First-principles data

compound	space group	system	method	remark	result
process ZnO(g) + e⁻ → Zn(g) + O⁺(g) + 2e⁻	-	-	PBE0-D3(BJ)//ωB97X-D3(BJ)	not checked against measurements; the neutral has a lower form	thermochemical threshold energy at 0 K 15.03 eV
free pair of neutral technetium and rhodium atoms	-	lowest electronic state found, relative to the separated-atom limit	scalar-relativistic CCSD(T)	not checked against measurements	interaction energy (1.8 Å apart) -0.421 eV; interaction energy (2 Å apart) -2.118 eV
amorphous InGaZnO4	-	Zn atom (with a share of the trapped electrons; neighbours O at 1.94, 2.03 and 2.13 Å; nearest metal Zn at 2.48 Å; 6.02 Å from the defect) at interstitial H (charge -1; as a hydroxyl; nearest metals Zn at 2.3 Å, In at 2.4 Å, Zn at 2.4 Å, Zn at 2.5 Å and Zn at 2.8 Å)	r2SCAN meta-GGA	a learned potential made the glass; it may ionize in a larger cell; metals trap two of the electrons, and in HSE06 such forms are almost never as stable as charge +1; includes a lasting rearrangement of the glass	gain of s electrons in the atom's sphere (relative to the same atom without the defect) 0.06
zinc-blende InAs	F-43m	C on In's site, charge +1, no free-carrier scattering	PBEsol (partly with r2SCAN force constants) + T-matrix and Boltzmann transport	the same calculation in r2SCAN missed its lab check on dopants that give free carriers; the defect's scattering is probably a little low; from a small supercell, whose images affect the defect strongly; the host's gap nearly or wholly closes in this functional	threshold defect concentration (lowering the lattice thermal conductivity at 300 K by 10%) 1.1e+19 cm⁻³; threshold defect concentration (lowering the lattice thermal conductivity at 300 K by 50%) 2.1e+20 cm⁻³
fcc Cu	-	Oᵢ migration, path: the lowest for long-range travel	DFT (PBEsol)	this method missed its lab check	lowest principal value of the saddle's elastic dipole less the ground state's orientation average (positive if it expands the crystal) -4.4 eV; middle principal value of the saddle's elastic dipole less the ground state's orientation average (positive if it expands the crystal) 4.9 eV; highest principal value of the saddle's elastic dipole less the ground state's orientation average (positive if it expands the crystal) 4.9 eV
amorphous SiO2 with 4.1 OH per nm²	-	etch step (*O)SiF3 + H2O(g) → *OH + SiF3(OH)(g) (H2O breaking the last Si-O back bond; once the site has reacted with 1 HF), at a site where one Si atom starts bonded to F at 1.56, F at 1.57, F at 1.57, O at 1.59 Å, 1.45 nm² cell	transition-state theory on r2SCAN+rVV10	this method missed its lab check on barriers; a higher saddle may lie on the way; one patch of a glass that a learned potential made; one site of one small amorphous model; the surface is metastable, as it has a lower form	log10 of the rate of crossing the barrier in s⁻¹ (from the gas at 1 Torr, per free site, 250 °C) -1.4; log10 of the rate of crossing the barrier in s⁻¹ (from the gas at 1 Torr, per free site, 600 °C) -0.1; log10 of the rate constant of crossing the barrier in s⁻¹ (from the adsorbed state, 25 °C) -5.7; log10 of the rate constant of crossing the barrier in s⁻¹ (from the adsorbed state, 250 °C) 1.9; log10 of the rate constant of crossing the barrier in s⁻¹ (from the adsorbed state, 600 °C) 6.0
O-deficient, Sc-doped monoclinic Hf₀.₅Zr₀.₅O₂ (P21/c), 12.5% of cation sites holding Sc and 3.12% of O sites empty for charge neutrality	-	in-plane cell vectors of the polar phase's (111) plane scaled by +2% biaxial strain, own orientation of lowest energy, one special quasi-random Hf₁₄Zr₁₄Sc₄O₆₂ cell	DFT-LDA	not checked against measurements	shortest edge of the pseudocubic cell 4.919 Å; middle edge of the pseudocubic cell 5.042 Å; longest edge of the pseudocubic cell 5.275 Å
the second transition state in the aqueous cleavage of the Si-Si bond of SiH2(OH)-SiH2BH3⁻ (a cluster model of boron-doped silicon) by OH⁻	-	3 further explicit waters, etchant at 1 mol/L, associative path; at this point: Si-Si breaks	ωB97M-V/SMD//B3LYP-D4	continuum solvation is poor at so high a charge	Si-Si Wiberg bond order (bond to the leaving group) 0.39; intrinsic atomic orbital charge on the central Si 1.20 e; intrinsic atomic orbital charge on the leaving Si -0.18 e
hydrogenated amorphous carbon (a-C:H) with 36% H (modelled as C96H54)	-	reaction C=C + HF → C(F)-CH of one molecule with one C=C bond, at one 1.35 Å bond picked for a low transition state, with the attacked C bonded to 3 C, and the double bond's other C to 3 C at angles of 109° and 115° to the bond	transition-state theory on r2SCAN+rVV10	not checked against measurements; the glass is a bond-switching model; no tunnelling or back reaction	log10 of the prefactor in s⁻¹ (including the zero-point term, 25 °C) 12.5; log10 of the rate constant in s⁻¹ (once the molecule is beside the bond, 400 °C) 4.6; log10 of the rate per bond in s⁻¹ (in equilibrium with the gas at 1 bar, 400 °C) 0.8; log10 of the prefactor in s⁻¹ (including the zero-point term, 400 °C) 12.4; log10 of the rate constant in s⁻¹ (once the molecule is beside the bond, 900 °C) 7.9; log10 of the rate per bond in s⁻¹ (in equilibrium with the gas at 1 bar, 900 °C) 2.9
reaction Rh(C2H4)2(Cp)* + O* → Rh(cyclo[CCHCHCHCH])(C2H4)2* + OH* on Rh(211)	-	-	rev-vdW-DF2	this method puts whole depositions too far uphill	reaction energy (each species adsorbed separately) -1.53 eV
monoclinic HfO₂	P2₁/c, monoclinic	As_Hf center, charge 0, spin 1/2, about C1 symmetry, nucleus: As with 3 O at 1.79 to 1.81 Å, part of the defect and with the most spin	HSE06 hybrid DFT	this charge is never the stable one; the isotropic part lacks core polarization; in a test radical the isotropic part was over 25% off the all-electron value	isotropic ⁷⁵As hyperfine coupling a 5067 MHz; axial ⁷⁵As hyperfine coupling b (A∥ = a + 2b) 87.7 MHz
θ-Al₂O₃	C2/m, monoclinic	Va_O center, charge +1, spin 1/2, on the O site with 3 Al at a mean 1.83 Å, about Cs symmetry, nucleus: Al with 3 O at 1.74 to 1.77 Å, with the most spin	PBEsol on HSE06 geometries	this charge is never the stable one; the isotropic part lacks core polarization	isotropic ²⁷Al hyperfine coupling a 445 MHz; axial ²⁷Al hyperfine coupling b (A∥ = a + 2b) 26.2 MHz
gaseous ZnCl(NCO)	-	-	PBE0-D3(BJ)	-	Zn-Cl distance (centre to ligand) 2.057 Å; Zn-N distance (centre to ligand) 1.777 Å; intrinsic atomic orbital charge on the central Zn 1.40 e; Bader charge on the central Zn 1.18 e
amorphous In-Ga-Zn oxide (In:Ga:Zn = 4:2:3)	-	O atom (bonded to 3 In and 1 Zn at 1.94 to 2.35 Å), defect-free, quenched sample 6	r2SCAN with semicore states	such values missed their lab check; a learned potential made the glass	quadrupole coupling C_Q of ¹⁷O 1.04 MHz
Σ9 (114)[1-10] symmetric tilt grain boundary in L12 Al3Sc	-	-	r2SCAN meta-GGA	not checked against measurements	work of separation 2.25 J/m²
(0001)-oriented wurtzite Al₀.₇₅Sc₀.₂₅N between short-circuited tantalum-terminated TaC(111) electrodes	-	monodomain ordered-alloy ferroelectric (zigzag minority-cation chains) 8 cation layers thick, B1 TaC constrained to its in-plane lattice, abrupt interfaces	PBEsol on r2SCAN+rVV10 geometries	the same calculation in HSE06 missed its lab check	electron barrier (interface that the polarization points away from) 1.39 eV; electron barrier (interface that the polarization points toward) 0.56 eV; hole barrier (interface that the polarization points away from) 2.05 eV; hole barrier (interface that the polarization points toward) 2.89 eV
tetragonal ZrO₂	-	Be_Zr center	DD-RSH-CAM	-	zero phonon line (electron capture at charge +4) 4.85 eV; relaxation energy (electron capture at charge +4) 1.78 eV; mean phonon energy (electron capture at charge +4) 125 meV; classical barrier to nonradiative capture (electron capture at charge +4) 1.32 eV; emission peak if radiative (electron capture at charge +4) 3.07 eV; emission width at 300 K (electron capture at charge +4) 1.12 eV
pristine Ru(0001) compared to a-SiO₂ with a surface OH density of 4.1 per nm²	-	initial uptake of (benzene)(1,3-cyclohexadiene)ruthenium after the inhibitor (dimethylamino)trimethylsilane (100 Pa; a full layer wherever it stays), precursor pressure of 10 Pa	transition-state theory on r2SCAN+rVV10 (no better than guessing on published processes)	this method missed its lab check on sticking probabilities; first steps on ideal surfaces, not a film's selectivity; one patch of a glass that a learned potential made; the limits are for a further step that takes 1 s or no time; the slab has a lower form; this approach missed its lab check on selectivity; uptake on Ru(0001) may be too high; uptake on SiO2 is rough	lower limit of log10 of the uptake rate on Ru(0001) over that on SiO2 (150 °C) 39.9; lower limit of log10 of the uptake rate on Ru(0001) over that on SiO2 (250 °C) 33.3; upper limit of log10 of the uptake rate on Ru(0001) over that on SiO2 (150 °C) 48.5; upper limit of log10 of the uptake rate on Ru(0001) over that on SiO2 (250 °C) 42.9
wurtzite ZnO	P63mc	In on Zn's site next to a vacancy of Zn, charge +1, spin 1, about Cs symmetry, nucleus: O with 3 Zn at 1.91 to 1.94 Å, 3.56 Å from the atom with the most spin	DD-PBE0 on HSE06 geometries	-	isotropic ¹⁷O hyperfine coupling a -2.21 MHz; axial ¹⁷O hyperfine coupling b (A∥ = a + 2b) -2.06 MHz; quadrupole coupling eQVzz/h of ¹⁷O 3.20 MHz; net spin on the atom (in its Voronoi cell) 0.025 electrons
gaseous InH2(NEt2)	-	name: (diethylamido)dihydridoindium	ωB97M-V//ωB97X-D3(BJ)	not checked against measurements	vertical ionization energy 7.73 eV; adiabatic ionization energy 7.12 eV; adiabatic electron affinity 0.45 eV; anion vertical detachment energy 1.22 eV
clean anatase TiO₂(101)	-	Cl atom (bonded to Ti of the surface) of reacted MoOCl4 (split into Cl3MoO (on O and Ti) and Cl (on Ti)), adsorbed at a surface density of 0.86 × 10¹⁴ per cm²	PBEsol ΔSCF on r2SCAN+rVV10 geometries	its lab check passed, but had no case like this; other products may be lower	core-level Cl 2p3/2 binding energy (from the vacuum level of the adsorbate-free surface, calibrated to one measured line) 203.18 eV
silicon dangling bond back-bonded to one silicon and two germanium atoms near the interface of HfO₂/SiO₂ on Si₀.₇₅Ge₀.₂₅(001) biaxially strained to match silicon	-	0.6 Å into the Si0.75Ge0.25 from interface 4, the lower (001) face of Si0.75Ge0.25 against SiO2, total charge 0, reaction: Si-H + HF → Si-F + H2	RPBE	one path at one site in one model; the products have a lower arrangement; not checked against measurements	reverse barrier 1.64 eV; reaction energy (final less initial state) -0.17 eV
an adlayer of atomic H on Hf/N-terminated HfN(100)	-	1.03 nm² cell	harmonic free energies on RPBE//rev-vdW-DF2	not checked against measurements; rough, and ignores reactions	equilibrium coverage (200 °C, under 10 Pa of H2) 0.0 per nm²; equilibrium coverage (300 °C, under 10 Pa of H2) 0.0 per nm²; equilibrium coverage (400 °C, under 10 Pa of H2) 0.0 per nm²
CO adsorbed on Si(111), with one Cl on each top Si atom	-	coverage 0.87 per nm², intact	rev-vdW-DF2//r2SCAN+rVV10	not checked against measurements	adsorption energy (negative if bound) -0.08 eV